First-principles data

According to LAK, the point defect O_i× in ruthenium diboride (space group Pmmn) (24-atom supercell) has an electronic density of states near the Fermi level (within about 0.4 eV) of 0.229 states/eV per atom.
According to DFT (PBE), the (11-20) surface of Cu2InAlO4 (space group R-3m) (7.7 Å film) has a calculated bandgap energy of 0.20 eV.
At the PET-MAD-S 1.6 (machine-learned potential) level, bronze-phase titanium dioxide(110) surface (3.6 Å thick layer) shows an E_surf of 0.69 J m⁻². Experimentally, TiO2 (rutile, P42/mnm) has a mean surface energy of 2.2 J/m² (calorimetry).
At the DFT (PBEsol) level, the point defect Ru_Sn× in Ru2CoSn intermetallic (space group Fm-3m) (32-atom supercell) shows an electronic density of states near the Fermi level (within about 0.4 eV) of 1.393 states/eV per atom, a spin polarization near EF of -21.19 %, a total spin magnetic moment of the cell of 17.57 Bohr magnetons and a maximum local spin moment of 1.613 Bohr magnetons.
According to r2SCAN+rVV10, NbTaP2O10 (space group P4mm) (remark: doubtful: it includes the strain energy of another functional's geometry) has a mixing energy relative to NbPO5 and TaPO5 in the P4/nmm structure of 0.611 meV atom⁻¹.
At the r2SCAN meta-GGA level, the point defect N_i× in AlB2N3 (space group Cmc21) (48-atom supercell) shows a total spin magnetic moment of the cell of 1 Bohr magnetons and a maximum local spin moment of 0.498 Bohr magnetons.
At the PBE+D3(BJ) level, molybdenum dioxide (space group P63/mmc) shows a unit-cell edge length a of 2.815 angstrom, a c lattice constant of 9.970 angstrom, a D_calc of 6.213 g/cc, a ⟨dNN⟩ of 2.035 angstrom and an average distance between Mo and its 6 nearest neighbours of 2.035 angstrom. When MoO2 (P21/c) is measured, the density is 6470 kg/m³ (298 K).
According to PET-MAD-S 1.6 (machine-learned potential), the (10-10) surface of hexagonal Pd2Ge (space group P-62m) (11.6 Å film) has an E_surf of 1.39 J m⁻².
According to B3LYP, NbVO5 (space group Cm) has a calculated maximum bandgap in the neighbourhood of the Fermi energy of 3.479 eV and a calculated gap between the highest occupied and lowest unoccupied levels of 3.479 eV.
At the DFT (PBEsol) level, Ir3RuSe8 (iridium ruthenium selenide) (space group R-3) shows a calculated bandgap energy of 0.00 eV.
At the DFT-LDA level, cubic germanium telluride(100) surface (6.0 Å thick layer) shows an ionization potential of 4.17 eV.
At the r2SCAN+D3(BJ) level, ZrHf3Te3S2Se3 (space group Cm) shows an E_form of -1.42 eV per atom.
According to DFT (PBEsol), the point defect V_F× in a sheet of tungsten difluoride dioxide (20-atom supercell) (remark: doubtful) has an E_vac − EF of 5.82 eV.
According to r2SCAN meta-GGA, the (11-20) surface of ScGaN2 (scandium gallium nitride) (space group P3m1) (5.0 Å thick layer) has a calculated bandgap energy of 1.85 eV.
At the vdW-DF-cx level, the (100) surface of PdNi intermetallic (space group Pmmn) (9.4 Å thick layer) shows an E_vac − EF of 4.44 eV.
At the optB88-vdW level, Fe4Co3Pt intermetallic (space group P4/mmm) shows a calculated bandgap energy of 0.00 eV.